Q: What does DFT-HSE06 give for AlBa$_{3}$O$_{4}$F in I4/mcm, #140?
A: The formation enthalpy is -3.12 eV/atom.